Computed values

At the PBEsol level, F_i at the pure edge dislocation, b = (1/2)⟨110⟩, in cubic Pd (Fm-3m) (Burgers vector 1/2⟨110⟩, line along ⟨112⟩, glide plane (111), one defect per 9.5 Å of line) shows a separation between the most favourable binding site and the centre of the dislocation core of 1.8 Å.

According to r2SCAN, Ge interstitial at the perfect screw dislocation in cubic Ge (Fd-3m) (Burgers vector 1/2⟨110⟩, line along ⟨110⟩, core structure: glide set, reconstructed with a double period, one defect per 16.1 Å of line) has a distance from the dislocation core center to the most stable site, q = 0 of 0.8 Å and a percentage excess in Voronoi volume, in the pristine core, at its preferred site in charge state 0 of 4.4 %.

At the r2SCAN level, the V_Ga defect at the 30° Shockley partial with P core in cubic Ga1 P1 (F-43m) (Burgers vector 1/6⟨112⟩, line along ⟨110⟩, glide plane (111), core structure: glide set, with its core atoms paired along the line, one defect per 15.4 Å of line) (remark: a neighbour fills the vacancy at the core or in the bulk) shows a distance from the dislocation core center to the most stable site, q = -1 of 0.7 Å.